First-principles data

atomic Br adsorbed on Al-terminated D023-ZrAl3(110)
functional: rev-vdW-DF2
shortest Br–Al bond length between adsorbate and surface: 2.55 Å